According to r²SCAN, cubic BN (F-43m) with C/(C+B) = 6.25% (5.3×10²¹ cm⁻³) (periodic array of neutral dopants, at the undoped r2SCAN lattice, site symmetry 3m, no spin-orbit coupling) (remark: not checked against measurements; the valence band edge is ill-defined) has a shift on doping of the lowest level into which the valence band edge splits (minority spin) of -1.275 eV, a spectral weight of the lowest level into which the valence band edge splits (minority spin) of 8 %, a shift on doping of the second-lowest level into which the valence band edge splits (minority spin) of -0.132 eV, a spectral weight of the second-lowest level into which the valence band edge splits (minority spin) of 64 %, a shift on doping of the third-lowest level into which the valence band edge splits (minority spin) of 0.719 eV and a spectral weight of the third-lowest level into which the valence band edge splits (minority spin) of 24 %.